Simulation summary

| Compound | Space group | System | Method | Remark | Result |
|---|---|---|---|---|---|
| beta-selenium dioxide | - | biaxially strained by -0.8% in the (001) plane | rVV10 | without LO-TO splitting | top zone-centre optical mode 855 cm⁻¹ |
| AlYPd2 | P4/mmm | - | HSEsol | - | atomic volume 17 Å3/atom |
| Cs5CuSb2 | No. 166 | - | LDA | - | directional harmonic mean hole mass ⟨1/m_h*⟩⁻¹ 0.775 mₑ |
| Sr2CaSbBr2Cl | No. 123 | - | HSE06 | - | calculated lowest direct band-gap energy E_dir 2.270 eV |
| SrYAgS3 | No. 63 | - | PET-OMat-S (machine-learned potential) | without LO-TO splitting | top zone-centre optical mode 285 cm⁻¹ |
| Cs3NaMoWO8 | No. 156 | (0001) in-plane biaxial strain of +1%, no out-of-plane cell relaxation | r2SCAN | - | calculated E_g 5.1 eV |
| CrMo2Os6Si3 | No. 71 | - | OFR2 | doubtful: it includes the strain energy of another functional's geometry | formation energy per atom 0.0 eV atom⁻¹ |
| RbHgBiBr6 | No. 149 | - | MACE-MPA-0 (machine-learned potential) | - | elastic tensor component C44 4.20 GPa; Voigt-Reuss-Hill Poisson ratio ν_VRH 0.304; polycrystalline longitudinal elastic wave velocity v_l 1.840 km/s; polycrystalline shear wave velocity 0.976 km/s; Θ_D (elastic) 93.29 K |
| Ti5Ru3 | No. 123 | - | HISS | - | near-Fermi-level density of states (DOS, window half-width ≈ 0.2 eV) 0.490 states/eV per atom |
| Ta2Mn | I4/mmm | - | RPA@r²SCAN | - | formation energy per atom -0.2 eV atom⁻¹ |
| Hf4Nb3 | No. 139 | - | PBEsol | - | lowest zone-center optical phonon frequency (negative if imaginary) 43.67 cm⁻¹ |
| CsScMnCl6 | P312 | - | r²SCAN+rVV10 | - | formation energy per atom -2.2 eV atom⁻¹ |